## HF on an otherwise clean Ru(0001) surface, molecular adsorption, coverage 0.99 nm⁻²
r²SCAN+rVV10 results
shortest bond from adsorbate F to surface Ru: 2.45 angstrom
largest F-H bond length change upon adsorption: 0.020 angstrom

## CHF3 adsorbed on bare RuAl(110), coverage 1.00 per nm², intact
r²SCAN+rVV10 results
shortest bond from adsorbate F to surface Ru: 2.72 angstrom
largest C-F bond length change upon adsorption: 0.019 angstrom
largest C-H bond length change upon adsorption: 0.004 angstrom

## HF/RuO2(110) adsorption system with a bare substrate, coverage 0.85 per nm², reacted: split into F (on Ru) and H (on O), 1 F-H bond opened
r²SCAN+rVV10 results
remark: the slab's magnetism is unchecked; the slab's magnetism is probably much exaggerated
shortest bond from adsorbate F to surface Ru: 1.91 angstrom
shortest bond from adsorbate H to surface O: 0.97 angstrom
length of the shortest O-H···F H-bond, measured from the surface H atom to the acceptor: 2.05 angstrom